1. TiNb₃C₄ [Pm3̄m]: r2SCAN formation energy -0.74 eV/atom
2. 2L-BiSe₂: r2SCAN+rVV10 (remark: this method failed a lab check: work of separation) work of separation 0.344 J/m²
3. rutile-type ruthenium dioxide (110) grown on orthorhombic Rb₂PtS₂ (011): r2SCAN+rVV10 shortest distance across 2.56 Å, interface dipole 2.79 eV
4. nickel monoaluminide (110)/Zr-ended orthorhombic perovskite-structured calcium zirconate (010) interface: r2SCAN+rVV10 spacing 2.17 Å
5. R-3m RbTmS2(10-11) on P42/mnm ZnF2(100): r2SCAN+rVV10 work of separation 0.979 J/m², shortest distance across 2.15 Å, interface dipole -1.69 eV
6. monoclinic CuAl (101̄) grown on hexagonal cadmium sulfide (101̄0): r2SCAN+rVV10 (remark: this method failed a lab check: work of separation) work of separation 1.16 J/m²
7. ErAs on Si(001): r2SCAN with HSE06 band edges (remark: this method failed a lab check: a barrier's change between two nitrides or other such compounds on Si or Ge; 4f levels left out) electron barrier 0.237 eV, hole barrier 0.882 eV
8. face-centered cubic aluminum (110) on top of trigonal silicon nitride (101̄0): r2SCAN+rVV10 with HSE06 band edges (remark: this method failed a lab check: a barrier's change between two metals on one substrate) electron barrier 3.78 eV, hole barrier 2.37 eV
9. tetragonal barium molybdate (001) grown on B1 lithium fluoride (100): r2SCAN+rVV10 work of separation 0.459 J/m², shortest distance across 2.16 Å, interface dipole 0.157 eV
10. I4/mmm In(001) on Pnma CaSc2O4(001), fit 2: r2SCAN+rVV10 shortest distance across 2.20 Å, interface dipole 0.886 eV
11. hexagonal beryllium oxide (0001)A/rhombohedral NaRhO₂ (0001) heterojunction: r2SCAN+rVV10 with HSE06 band edges valence offset (film less substrate) -3.49 eV, conduction offset (film less substrate) 2.86 eV
12. orthorhombic strontium bismuth tantalate (100) grown on kesterite-type CZTS (100): r2SCAN+rVV10 shortest distance across 1.94 Å
13. α-Co₂Si (001) grown on rhombohedral calcium hexafluoroplatinate (112̄0): r2SCAN+rVV10 (remark: this method failed a lab check: work of separation) work of separation 1.86 J/m²
14. orthorhombic Sr₃Sn₂O₇ (100) grown on cubic strontium titanate (110), coincidence cell 2: r2SCAN+rVV10 work of separation 0.947 J/m², shortest distance across 1.81 Å, interface dipole -2.80 eV
15. Cd₂GeSiAs₄ [I4̄]: r2SCAN+rVV10 work of adhesion to Zn(0001) by r2SCAN+rVV10 0.76 J/m², wetting ratio with Zn(0001) by r2SCAN+rVV10 0.639
16. trigonal barium zincate (011̄2) grown on tetragonal copper gallium diselenide (101): r2SCAN+rVV10 work of separation 1.26 J/m², shortest distance across 1.83 Å, interface dipole -1.78 eV
17. 1L-antimonene/1L-zirconium diselenide: r2SCAN+rVV10 with HSE06 band edges (remark: unreliable, as it has next to no gap) electron barrier from the lower sheet into the upper 1.23 eV
18. Fm-3m Au(100) on I-43m Li3NbO4(100): r2SCAN+rVV10 with HSE06 band edges (remark: this method failed a lab check: a barrier's change between two metals on one substrate) electron barrier 2.08 eV, hole barrier 3.41 eV
19. orthorhombic hafnium disilicide (010) grown on cubic LaNi₂ (100): r2SCAN+rVV10 work of separation 3.96 J/m², shortest distance across 2.26 Å, contact potential 2.01 eV
20. cubic sodium chloride (100) grown on tetragonal neodymium oxytelluride (101), coincidence cell 2: r2SCAN+rVV10 work of separation 0.604 J/m², shortest distance across 2.29 Å, interface dipole 1.12 eV
21. orthorhombic iron diphosphide (101) grown on cubic sodium sulfide (111): r2SCAN+rVV10 work of separation 0.545 J/m², shortest distance across 2.20 Å, interface dipole 2.15 eV
22. I4/mmm ZrH2(101) on P63/mmc Ru(10-10), fit 2: r2SCAN+rVV10 work of separation 3.83 J/m², shortest distance across 1.74 Å, contact potential -0.868 eV
23. trigonal CaMg₂Bi₂ (0001) grown on cubic zinc telluride (111)A, coincidence cell 3: r2SCAN+rVV10 work of separation 0.655 J/m², shortest distance across 2.70 Å, interface dipole -0.697 eV
24. titanium dioxide (100) [P4₂/mnm] grown on hexagonal BaAgP (101̄0): r2SCAN+rVV10 work of separation 0.531 J/m², shortest distance across 2.16 Å, interface dipole 1.56 eV